Calculated properties

Crystal & Space group & Method & a-axis length [Å] & Unit cell dimension c [Å] & Theoretical density [g cm⁻³] & Mean nearest-neighbour (NN) spacing [Å] & Shortest Sb–neighbor distance in the first coordination shell [Å] & Distance from antimony to the furthest atom in its first coordination sphere [Å] & experimental value \\
\hline
rhombohedral Sb & R-3m & DFT (PBEsol) & 4.325 & 11.04 & 6.784 & 2.933 & 2.933 & 3.289 & a = 4.3, c = 11.252 Å (A7, alpha-arsenic type), density 6.62 g/cm³ (trigonal, 293 K) \\